With MACE-MPA-0 (machine-learned potential), we obtain for Mo3Fe3Sn2 in Amm2 (-1.2% uniaxial strain along [001]) a mean atomic volume of 15.5 Å³/atom. With SevenNet-l3i5 (machine-learned potential), we obtain for Cr₃NiSb₄ in P3̄m1 a mean atomic volume of 20.0 Å³/atom. With r²SCAN, we obtain for Y4Sb2Te3 in P-43m (at 8 GPa) a lattice parameter a of 6.731 angstrom, a mass density of 5.348 g/cm³, a mean nearest-neighbour (NN) spacing of 2.901 angstrom, a min. Sb–1NN distance of 2.875 angstrom, a longest Sb–neighbour distance in the first coordination sphere of 2.954 angstrom and a ΔV/V of -17.62 %. With r²SCAN, we obtain for ordered GeSe₀.₂₅S₀.₇₅ in Pm a me* of 0.26 m_e. Calculations on Co₂NiPd in R3̄m (-3% biaxial strain in the (0001) plane) with GGA-PBEsol yield a mean atomic volume of 11.2 Å³/atom. With PET-MAD-S 1.6 (machine-learned potential), we obtain for ordered Hf₀.₅Zr₀.₂₅Ti₀.₂₅N in Cm (+3% biaxial strain in the (001) plane) a mean atomic volume of 11.8 Å³/atom. Calculations on an isolated sheet of S₄SbScSn with GGA-PBEsol (remark: doubtful: differences from other cells or methods may come from unequal k-meshes, smearings or other settings) yield a me* of 0.79 m_e. Calculations on anatase TiO2 in I41/amd (+3% biaxial strain in the (001) plane) with GGA-PBE yield a frequency of the lowest Γ-point optical mode (negative values denote imaginary frequencies) of -54.96 cm⁻¹. Calculations on GeHgSe₂ in Pmn2₁ with GGA-PBEsol yield a mean atomic volume of 23.5 Å³/atom. Calculations on cubic diamond (carbon) (-0.5% biaxial strain in the (001) plane) with GGA-PBE yield an εs of 5.8. In the lab, C (diamond, Fd-3m) shows a static permittivity of 5.5 (undoped). With PET-OMAD-S (machine-learned potential), we obtain for Na2Cl3 in R-3c an E_f of -1.23 eV atom⁻¹. With EAM (force field), we obtain for AgW₄ in Fmmm (+1.2% biaxial strain in the (001) plane) a mean atomic volume of 16.7 Å³/atom. With GGA-PBE, we obtain for WC-type molybdenum monocarbide (at 12 GPa) a ρλ figure of merit for basal-plane transport of 15.19 10⁻¹⁶ Ω m² and a ρλ along the c-axis of 18.40 10⁻¹⁶ Ω m². With GGA-PBEsol, we obtain for AlGa₂P₃ in P3m1 (+2% uniaxial strain along [0001]) a lattice parameter a of 3.838 angstrom, a unit cell dimension c of 9.624 angstrom, a mass density of 3.507 g/cm³, a mean nearest-neighbour (NN) spacing of 2.363 angstrom, a min. Al–1NN distance of 2.365 angstrom and a longest Al–neighbour distance in the first coordination sphere of 2.395 angstrom. With GGA-PBEsol, we obtain for HgMgS₃Zn in P3m1 (-1.6% biaxial strain in the (0001) plane) a mean atomic volume of 21.9 Å³/atom. With LDA, we obtain for TiSnS4 in I-4 (remark: doubtful) an average high-frequency dielectric constant of 8.282.